barium and molybdenum co-doped HfO2, monoclinic P21/c polymorph, 6.25% and 6.25% of cation sites respectively, relaxed lattice parameters and positions (zero stress), one Hf28Ba2Mo2O64 SQS, no configurational averaging | HSE06 on r2SCAN+rVV10 geometries (remark: not checked against measurements) | offset of the highest occupied level from that of the polar Pca2_1 phase, aligned at the anions: 0.01 eV | anion-aligned conduction band edge, with the polar Pca21 phase's conduction band edge as zero: 0.17 eV
Ba/W co-doped orthorhombic Pbcn Hf0.5Zr0.5O2 with 6.25% Ba and 6.25% W on the cation sites, relaxed lattice parameters and positions (zero stress), one Hf14Zr14Ba2W2O64 SQS, no configurational averaging | HSE06 on r2SCAN+rVV10 geometries (remark: not checked against measurements) | offset of the highest occupied level from that of the polar Pca2_1 phase, aligned at the anions: -0.21 eV | anion-aligned conduction band edge, with the polar Pca21 phase's conduction band edge as zero: 0.18 eV